Simulation summary

Crystal & System & Theory & Normal translational energy of GeH at t = 10.2 fs [eV] & Normal translational energy of GeH at t = 21.53 fs [eV] & Normal translational energy of GeH at t = 34.14 fs [eV] & Normal translational energy of GeH at t = 49.46 fs [eV] & Normal translational energy of GeH at t = 67.21 fs [eV] & Normal translational energy of GeH at t = 87.93 fs [eV] \\
\hline
Si0.5Ge0.5(100)-(2×1), with one H on each dimer atom & recoil ejection of GeH from the surface, kick along the outward normal to the group GeH as a whole, which has 3 Ge-Si bonds to the surface and whose Ge lies 1.49 Å below the highest atom, 1.22 nm² cell at 0 K, one trajectory after a recoil of 9.832 eV & r2SCAN molecular dynamics & 8.95 & 6.95 & 4.81 & 3.36 & 2.55 & 1.88 \\